Calculated properties

Cd5SeTe4 [I4/mmm], at 2 GPa by revTPSS => DOS within ~0.2 eV of E$_{F}$ 0.388 states/eV per atom
AgCdN [P63/mmc], on the lattice of AgZnN by PBEsol => DOS within ~0.2 eV of E$_{F}$ 0.253 states/eV per atom
orthorhombic NbTiSiGe [Pmm2, #25] by r²SCAN+rVV10 => DOS within ~0.2 eV of E$_{F}$ 0.486 states/eV per atom
ZrWGe2 [Immm] by r2SCAN => DOS within ~0.2 eV of E$_{F}$ 0.482 states/eV per atom, average v$_{F}$ 6.220 10⁵ m/s
Mn2SeTe [P-6m2], +1% biaxial strain in the (11-20) plane, other dimensions held by PBE (remark: doubtful) => DOS within ~0.2 eV of E$_{F}$ 0.073 states/eV per atom
Sc2GeSi [Amm2], +1% biaxial strain in the (001) plane, other dimensions held by r2SCAN => DOS within ~0.2 eV of E$_{F}$ 0.466 states/eV per atom, average v$_{F}$ 4.762 10⁵ m/s
rhombohedral Cu$_{4}$ZrLu$_{2}$Ca [R$\bar{3}$m, #166], uniaxial strain ∥ [0001]: +1.5% by PW91 => DOS within ~0.2 eV of E$_{F}$ 0.750 states/eV per atom
orthorhombic ordered Ta$_{0.5}$Nb$_{0.5}$N [Pmm2, #25], [100]–[001] shear strain: +4.5% by r2SCAN => DOS within ~0.2 eV of E$_{F}$ 0.046 states/eV per atom
trigonal GaIn$_{2}$N$_{2}$Sb [P3m1, #156] by r²SCAN+rVV10 => DOS within ~0.2 eV of E$_{F}$ 0.186 states/eV per atom
CsCl-type ruthenium monosilicide, biaxially strained by +2% in the (001) plane by r2SCAN (remark: doubtful) => DOS within ~0.2 eV of E$_{F}$ 0.131 states/eV per atom
trigonal AlPd$_{2}$Si$_{2}$ [P$\bar{3}$m1, #164], constrained to the Co$_{2}$AlSi$_{2}$ lattice by PBEsol => DOS within ~0.2 eV of E$_{F}$ 0.242 states/eV per atom
hexagonal ordered Ni$_{2}$Ge$_{0.5}$Sn$_{0.5}$ [P$\bar{6}$m2, #187] by r2SCAN => DOS within ~0.2 eV of E$_{F}$ 0.602 states/eV per atom
MoSi2-type Au$_{2}$Al by LAK => DOS within ~0.2 eV of E$_{F}$ 0.218 states/eV per atom, average v$_{F}$ 12.44 10⁵ m/s
rhombohedral MgCuSe$_{2}$ [R3m, #160], [0001] axis strained by +2%, remaining dimensions unchanged by RPBE => DOS within ~0.2 eV of E$_{F}$ 0.730 states/eV per atom, average v$_{F}$ 2.927 10⁵ m/s, energy difference ΔE with respect to the unstrained lattice 2.100 meV atom⁻¹, uniaxial normal stress (compression negative) 1.313 GPa
rhombohedral SnSi$_{4}$CGe$_{4}$ [R3m, #160] by GFN1-xTB (tight binding) => DOS within ~0.2 eV of E$_{F}$ 0.114 states/eV per atom
tetragonal gold dioxide (AuO$_{2}$) [P4$_{2}$/mnm, #136] by PBE => DOS within ~0.2 eV of E$_{F}$ 0.302 states/eV per atom
rhombohedral PbHg [R$\bar{3}$m, #166], constrained to the HgIn lattice by PBE => DOS within ~0.2 eV of E$_{F}$ 0.443 states/eV per atom, average v$_{F}$ 13.06 10⁵ m/s
orthorhombic ordered Hf$_{0.75}$Zr$_{0.25}$N [Imm2, #44], uniaxial strain ∥ [010]: -1% by r2SCAN => DOS within ~0.2 eV of E$_{F}$ 0.222 states/eV per atom, energy difference ΔE with respect to the unstrained lattice 2.025 meV atom⁻¹, uniaxial normal stress (compression negative) -5.492 GPa
CeHf3Si4 [Pm], +1% uniaxial strain along [100] by r2SCAN (remark: doubtful) => DOS within ~0.2 eV of E$_{F}$ 0.577 states/eV per atom
cubic AuPd [Pm$\bar{3}$m, #221], constrained to the PdCu lattice by PBE => DOS within ~0.2 eV of E$_{F}$ 0.548 states/eV per atom
rhombohedral Sn$_{2}$CuAuNi$_{4}$ [R$\bar{3}$m, #166] by PW91 => DOS within ~0.2 eV of E$_{F}$ 0.500 states/eV per atom
TaMnPb2Si2 [C2/m] by PBE => DOS within ~0.2 eV of E$_{F}$ 0.569 states/eV per atom, spin polarization near E$_{F}$ -27.24 %, largest local magnetic moment (spin contribution) 3.622 Bohr magnetons
ordered SnSe$_{0.5}$Te$_{1.5}$, two-dimensional structure, constrained to the W$_{2}$SeTe$_{3}$ lattice by PBEsol => DOS within ~0.2 eV of E$_{F}$ 0.618 states/eV per atom
orthorhombic W$_{3}$V$_{2}$Ta [Cmmm, #65] by PBE => DOS within ~0.2 eV of E$_{F}$ 0.782 states/eV per atom
hexagonal tantalum nitride (TaN) [P6$_{3}$mc, #186] by rSCAN => DOS within ~0.2 eV of E$_{F}$ 0.192 states/eV per atom
tetragonal NiPtFeMo [P4mm, #99] by PBE => DOS within ~0.2 eV of E$_{F}$ 0.830 states/eV per atom, average v$_{F}$ 3.169 10⁵ m/s, spin polarization near E$_{F}$ -32.59 %, largest local magnetic moment (spin contribution) 2.890 Bohr magnetons
orthorhombic ordered ZrTa$_{0.5}$Nb$_{0.5}$N$_{2}$ [Pmm2, #25] by PBEsol => DOS within ~0.2 eV of E$_{F}$ 0.320 states/eV per atom
YO [F-43m], -1% biaxial strain in the (110) plane by PBE => DOS within ~0.2 eV of E$_{F}$ 0.749 states/eV per atom, average v$_{F}$ 3.957 10⁵ m/s, energy difference ΔE with respect to the unstrained lattice 1.931 meV atom⁻¹, mean in-plane stress σ$_{∥}$ (positive = tensile) -1.803 GPa
tetragonal Ir$_{2}$BaB$_{2}$ [I4/mmm, #139] by MS2 => DOS within ~0.2 eV of E$_{F}$ 0.245 states/eV per atom
rock-salt scandium nitride, at a pressure of 15 GPa by PBE => DOS within ~0.2 eV of E$_{F}$ 0.027 states/eV per atom
CsNO [Amm2] by PBEsol+D3(BJ) => DOS within ~0.2 eV of E$_{F}$ 1.278 states/eV per atom, average v$_{F}$ 1.920 10⁵ m/s
rhombohedral Al$_{2}$B$_{3}$N$_{4}$P [R3m, #160] by PBE+D3(BJ) => DOS within ~0.2 eV of E$_{F}$ 0.063 states/eV per atom